Calculated properties

1. TaS2 (R-3m), Ge substituting for S (GeS) (site 1 of 2), 25% Ge: LDA DOS within ~0.4 eV of EF 0.522 states/eV per atom
2. La3PbC (Pm-3m), neutral vacancy on the Pb sublattice (VPb), 40-atom cell: SCAN DOS within ~0.4 eV of EF 0.640 states/eV per atom
3. ZrCuSi (Pnma): vdW-DF3-opt2 DOS within ~0.4 eV of EF 0.450 states/eV per atom
4. Hf2AsP (R3m), neutral vacancy on the Hf sublattice (VHf) (site 2 of 2), 52-atom cell: PBEsol DOS within ~0.4 eV of EF 0.259 states/eV per atom
5. Fe4CoNi3B4 (Amm2): r²SCAN DOS within ~0.4 eV of EF 0.542 states/eV per atom, spin polarization around the Fermi energy -41.18 %, maximum local spin moment 2.485 μ_B
6. Sc3Te4 (Cmmm), Zr substituting for Sc (ZrSc) (site 1 of 2), 1 in 12: PBEsol DOS within ~0.4 eV of EF 0.404 states/eV per atom
7. γ2-Mn5Al8, Hg substituting for Al (HgAl) (next to 8 Al and 3 Mn), 1 in 16: HSE06 DOS within ~0.4 eV of EF 0.392 states/eV per atom, spin polarization around the Fermi energy -22.32 %, M_tot per cell 36.87 μ_B, maximum local spin moment 4.047 μ_B
8. Zr2TiPt4Si4 (Immm): LDA DOS within ~0.4 eV of EF 0.411 states/eV per atom